{"compound": "CaBiNiSbO6", "space_group": "Pc, monoclinic", "method": "HSE06", "formation energy per atom [eV per atom]": -1.7}
{"compound": "PtHf4N3", "space_group": "P63/mmc, hexagonal", "system": "no spin", "method": "r2SCAN", "formation energy per atom [eV per atom]": -1.6}
{"compound": "Ca8HgGe15O40", "space_group": "Pm, monoclinic", "method": "r2SCANh", "formation energy per atom [eV per atom]": -2.2}
{"compound": "ZnInAsSe", "space_group": "Pmn21, orthorhombic", "method": "r2SCAN", "formation energy per atom [eV per atom]": -0.6}